Q: What does GGA-PBEsol give for a (1 0 0)-oriented surface of orthorhombic BiSb3Te6 [Imm2] (6.5 Å thick film) (remark: doubtful)?
A: The density of states within about 0.2 eV of the Fermi level is 0.392 states/eV per atom.

Task: estimate the vdW-DF-cx result for cubic MoZn3 [Pm-3m].
Answer: density of states within about 0.2 eV of the Fermi level 0.251 states/eV per atom and mean Fermi velocity 4.762 10⁵ m/s